First-principles data

compound  space group  system  method  remark  ZPE-uncorrected E_bind(Cl_i–vacancy) with attraction taken as positive [eV]  E_b(Cl–vacancy) for interstitial Cl (positive = bound, incl. r²SCAN ZPE) [eV]
HfC  Fm-3m  bound Cl–vacancy pair, with the vacancy on the C site,, Cl in 6-fold Hf coordination  RPBE on rescaled r2SCAN geometries  not checked against measurements  4.82  4.82